ZnInGa (C2/m) | rev-vdW-DF2 | density of states within about 0.2 eV of the Fermi energy: 0.358 states/eV per atom
Sr$_{2}$Cu (C2/m) | HSE06 | density of states within about 0.2 eV of the Fermi energy: 0.647 states/eV per atom
TiVW (P4/nmm) | r2SCAN | density of states within about 0.2 eV of the Fermi energy: 1.389 states/eV per atom
CoNiCuAl2 (P3m1), (11-20) surface, 7.8 Å film | r2SCAN | density of states within about 0.2 eV of the Fermi energy: 0.665 states/eV per atom
BaIrPtGa$_{2}$(100) slab (P4/nmm), 6.6 Å thick film | r2SCAN+SOC (remark: doubtful) | density of states within about 0.2 eV of the Fermi energy: 0.488 states/eV per atom
HfTaGe (I4/mmm) | HSE06 | density of states within about 0.2 eV of the Fermi energy: 0.326 states/eV per atom
Ti$_{6}$Ta$_{2}$Mo(11-20) slab (P-3), 7.8 Å thick film | r2SCAN+SOC | density of states within about 0.2 eV of the Fermi energy: 1.250 states/eV per atom
Heusler HfPd$_{2}$Al(110) slab, 4.5 Å thick film | r2SCAN | density of states within about 0.2 eV of the Fermi energy: 0.871 states/eV per atom
Co$_{5}$Cu$_{2}$(11-20) slab (R-3m), 3.7 Å thick film | LDA | density of states within about 0.2 eV of the Fermi energy: 1.312 states/eV per atom | spin polarisation near the Fermi level: -71.87 % | largest single-site spin moment (m$_{max}$): 1.848 μB
β-tungsten monoboride (Cmcm) | r2SCAN+rVV10 | density of states within about 0.2 eV of the Fermi energy: 0.372 states/eV per atom | average band velocity magnitude at E$_{F}$: 6.916 10⁵ m/s
L21 Ag2DyIn | TASK | density of states within about 0.2 eV of the Fermi energy: 2.077 states/eV per atom | average band velocity magnitude at E$_{F}$: 1.373 10⁵ m/s | spin polarisation near the Fermi level: -85.79 % | largest single-site spin moment (m$_{max}$): 4.685 μB
Nb$_{5}$Mo$_{4}$Co(110) slab (P4/mmm), 6.8 Å thick film | HSE06 | density of states within about 0.2 eV of the Fermi energy: 0.695 states/eV per atom | spin polarisation near the Fermi level: -8.24 % | largest single-site spin moment (m$_{max}$): 1.952 μB
MgZr5Zn4 (P4/mmm), (101) surface, 13.0 Å film | HSE06 | density of states within about 0.2 eV of the Fermi energy: 0.538 states/eV per atom
Zr$_{6}$ZnSb$_{2}$(10-10) slab (P-62m), 6.6 Å thick film | HSE06 | density of states within about 0.2 eV of the Fermi energy: 0.992 states/eV per atom
Ag$_{4}$Cu, (001) surface slab, slab thickness ca. 9 Å, Miller indices {111} referred to the underlying cubic lattice | r2SCAN | density of states within about 0.2 eV of the Fermi energy: 0.306 states/eV per atom
Ni3Sn-type UPt$_{3}$(10-10) slab, 9.8 Å thick film | optB86b-vdW+SOC | density of states within about 0.2 eV of the Fermi energy: 1.702 states/eV per atom | largest single-site spin moment (m$_{max}$): 1.089 μB | magnitude of the largest atomic orbital magnetic moment: 1.702 μB
Ni$_{2}$CuAl(110) slab (Pmmm), 8.2 Å thick film | optPBE-vdW | density of states within about 0.2 eV of the Fermi energy: 0.468 states/eV per atom
CoCu3Al4 (P4/mmm), (110) surface, 6.2 Å film | r2SCAN | density of states within about 0.2 eV of the Fermi energy: 0.255 states/eV per atom | spin polarisation near the Fermi level: -3.21 % | largest single-site spin moment (m$_{max}$): 1.234 μB
Mg4Pd3Au (R-3m), (11-20) surface, 6.7 Å film | PBEsol | density of states within about 0.2 eV of the Fermi energy: 0.410 states/eV per atom
InGe$_{6}$Te$_{8}$ (R-3), nanosheet, 2-layer | rev-vdW-DF2 | density of states within about 0.2 eV of the Fermi energy: 0.549 states/eV per atom
Co$_{2}$NiAl$_{5}$(100) slab (I4mm), 7.9 Å thick film | v2-sregTM | density of states within about 0.2 eV of the Fermi energy: 0.533 states/eV per atom
MoPtNi2 (I-4m2), (100) surface, 3.6 Å film | r2SCAN+rVV10 | density of states within about 0.2 eV of the Fermi energy: 1.198 states/eV per atom
CaRu$_{2}$As$_{2}$(100) slab (I4/mmm), 8.3 Å thick film | WC | density of states within about 0.2 eV of the Fermi energy: 0.592 states/eV per atom
CaSn$_{2}$Bi$_{2}$(001) slab (Cmcm), 4.6 Å thick film | HSE06 | density of states within about 0.2 eV of the Fermi energy: 0.292 states/eV per atom
Zr$_{3}$RhCo$_{2}$Ga$_{3}$ (P-62m) | r2SCAN | density of states within about 0.2 eV of the Fermi energy: 0.641 states/eV per atom
Ag$_{5}$Cu$_{2}$(100) slab (C2/m), 4.7 Å thick film | N12 | density of states within about 0.2 eV of the Fermi energy: 0.276 states/eV per atom
CaAg$_{2}$In(110) slab (Fm-3m), 4.9 Å thick film | r2SCAN+D3(BJ)-ATM | density of states within about 0.2 eV of the Fermi energy: 0.508 states/eV per atom
WRu2Al (Fm-3m), (110) surface, 6.4 Å film | PBEsol | density of states within about 0.2 eV of the Fermi energy: 0.573 states/eV per atom
SrPtAuAl$_{5}$(100) slab (Imm2), 6.2 Å thick film | r2SCAN (remark: doubtful) | density of states within about 0.2 eV of the Fermi energy: 0.380 states/eV per atom
Sc$_{3}$RhCu$_{2}$, (10-10) surface slab, slab thickness ca. 8 Å, Miller indices {211} referred to the underlying cubic lattice | r2SCAN-L | density of states within about 0.2 eV of the Fermi energy: 0.843 states/eV per atom
Sr2Ir2Si (C2/c), (100) surface, 9.6 Å film | r2SCAN | density of states within about 0.2 eV of the Fermi energy: 0.685 states/eV per atom
HfZrBi(110) slab (I4mm), 10.6 Å thick film | optB86b-vdW | density of states within about 0.2 eV of the Fermi energy: 1.195 states/eV per atom